DFT results

1. Sn$_4$Mn$_3$PdY$_2$ in #115: DFT-PBEsol elastic constant C13 73.92 GPa, elastic constant C33 98.35 GPa, elastic constant C44 12.71 GPa, largest spin moment on one atom 3.675 μB, Poisson's ratio (Hill average) 0.400, longitudinal speed of sound in a polycrystal 3.713 km/s
2. GaInBi$_2$C$_2$O$_2$ in #156, at the lattice parameters of Y$_2$InGaC$_2$O$_2$: DFT-r2SCAN elastic constant C13 152.7 GPa, elastic constant C33 272.4 GPa, elastic constant C44 29.65 GPa, Poisson's ratio (Hill average) 0.398, longitudinal speed of sound in a polycrystal 5.075 km/s, transverse speed of sound in a polycrystal 2.090 km/s
3. Fe$_9$CrV$_2$ in #123: DFT-PBEsol (remark: doubtful: it relaxed to a cell whose proportions differ from the given one's by over 8%) elastic constant C13 191.3 GPa, elastic constant C33 337.9 GPa, elastic constant C44 177.4 GPa, largest spin moment on one atom 1.168 μB, Poisson's ratio (Hill average) 0.280, longitudinal speed of sound in a polycrystal 6.949 km/s
4. V5CrFe4 in P4/mmm: rVV10 elastic constant C13 169.0 GPa, elastic constant C33 304.2 GPa, elastic constant C44 76.52 GPa, largest spin moment on one atom 1.049 μB, magnetocrystalline anisotropy (positive for an easy axis) -0.001 meV/atom, magnetocrystalline anisotropy per volume (positive for an easy axis) -0.007 MJ/m³